compound	symmetry	system	method	remark	result	observed
AuAg	P-3m1	-	MACE-MPA-0 (machine-learned potential)	-	V/N 18.0 Å^3/atom	-
Ba3Sb2P	P-62m	Sn_Sb defect, 8.33% Sn	HSE06	doubtful	calculated max. energy gap near E_F 0.435 eV; calculated energy gap between occupied and unoccupied states 0.435 eV	-
La3NOS2	C2/m	Br_S defect (6-fold site), 1 in 8	HSE06	doubtful: it includes the strain energy of another functional's geometry	substitutional energy 1.23 eV	-
Cu3NiTe4	P-43m	-	r2SCAN	-	unit cell dimension a 5.765 Å; density 6.586 g cm⁻³; average distance from each atom to its closest neighbor 2.528 Å; average distance between Te and its 4 nearest neighbours 2.534 Å	-
silver aluminum disulfide	P3m1	Pt_Al defect, 1 in 9	MACE-MPA-0 (machine-learned potential)	-	substitutional energy 2.19 eV	-
Ga4Al2P3Sb3	Pm	neutral V_Sb defect (next to 2 Al and 2 Ga), 24-atom cell, from the pure elements	PBEsol	-	energy of formation 2.58 eV	-
La2Rh(11-20) surface	R-3m	10.6 Å film	optPBE-vdW	doubtful: it includes the strain energy of another functional's geometry	surface energy 0.96 J/m^2	-
TiCu4ZnAl2	P4/mmm	neutral V_Cu defect, 32-atom cell	HSE06	-	DOS within ~0.4 eV of E_F 0.325 states/eV per atom	-
ZrNiCuSi2(100) surface	I-4m2	3.7 Å film	HISS+SOC	-	calculated band-gap energy 0.00 eV	-
Cu7Zn2	P-62m	neutral V_Cu defect (11-fold site), 27-atom cell	HSE06	-	DOS within ~0.4 eV of E_F 0.230 states/eV per atom	-
Ca2YAg(110) surface	P4mm	5.2 Å film	optB88-vdW	-	DOS within ~0.2 eV of E_F 1.020 states/eV per atom	-
MoNbAs3	C2/m	-	BEEF-vdW	-	DOS within ~0.4 eV of E_F 0.481 states/eV per atom	-
Sc4Pt2PdCu	R-3m	neutral Pd_Pt defect, 32-atom cell	r2SCAN+SOC	-	DOS within ~0.4 eV of E_F 0.589 states/eV per atom	-
IrAgCu2Al4	P3m1	neutral Al-on-Ag antisite, 32-atom cell	r2SCAN+SOC	-	DOS within ~0.4 eV of E_F 0.227 states/eV per atom	-
orthorhombic magnesium silicon nitride	-	-	DD-r2SCANH	-	calculated max. energy gap near E_F 6.643 eV; calculated energy gap between occupied and unoccupied states 6.643 eV	band gap = 5.6 eV (X-ray emission and absorption)
In3AlAs4	Amm2	-	MS-PBEl	-	V/N 27.4 Å^3/atom	-
cobalt phosphoselenide	Pca2_1	Si_P defect, 1 in 8	r2SCAN+rVV10	-	calculated max. energy gap near E_F 0.921 eV; calculated energy gap between occupied and unoccupied states 0.000 eV	-
Ca2Pt3CuAl4	C222	-	r2SCAN+rVV10	-	DOS within ~0.4 eV of E_F 0.476 states/eV per atom	-
LaSc3I4Br4	Cm	-	r2SCAN+D3(BJ)	-	average distance between Sc and its 6 nearest neighbours 2.863 Å; average distance between La and its 6 nearest neighbours 3.057 Å	-
BaSO4	Pnma	(100) surface, 13.3 Å film	LDA	-	ionization potential 5.49 eV	-
CaCuIn	P-62m	-	r2SCAN+SOC	-	DOS within ~0.2 eV of E_F 0.518 states/eV per atom	-
zirconium monosulfide	P4/nmm	-	WC	-	DOS within ~0.4 eV of E_F 0.609 states/eV per atom	-
Ti2Co7(001) surface	Fmmm	11.6 Å film	PBEsol	-	DOS within ~0.2 eV of E_F 1.283 states/eV per atom; spin polarization near E_F -45.70 %; maximum local spin moment 1.568 μB	-
Hf3Fe2Ni	P4/mmm	-	r2SCAN	-	unit cell dimension a 3.111 Å; c-axis lattice parameter 9.556 Å	-
CuAgP2Se2	Pmc2_1	-	WC	-	DOS within ~0.4 eV of E_F 0.192 states/eV per atom	-
Pt4Sn	C2/c	-	r2SCAN	-	unit cell dimension a 6.825 Å; unit-cell edge length b 15.10 Å; c-axis lattice parameter 3.920 Å	-
MgLaCu2	-	(10-10) film, about 8 Å thick, with Co for the outermost Cu	HSE06	doubtful	work function φ 2.95 eV	-
Gd2CCl(11-20) surface	R-3m	7.3 Å film	BEEF-vdW	-	DOS within ~0.2 eV of E_F 0.943 states/eV per atom; spin polarization near E_F -56.73 %; maximum local spin moment 6.873 μB	-
Ca3Cu4Ga4(100) surface	I-43m	11.2 Å film	HSE06	-	DOS within ~0.2 eV of E_F 0.507 states/eV per atom	-
RbLiSnCl6	P312	-	r2SCAN	-	V/N 30.1 Å^3/atom	-
Mg5ZnO6	R32	H_O defect (site 1 of 3), 1 in 24	LDA	doubtful: it includes the strain energy of another functional's geometry	substitutional energy 6.70 eV	-
In2Ga4Te5Se	Cm	-	PET-OMAD-S+D3(BJ) (machine-learned potential)	-	G_VRH 18.94 GPa; E_Hill 47.36 GPa; Poisson's ratio ν_H in the Hill approximation 0.250	-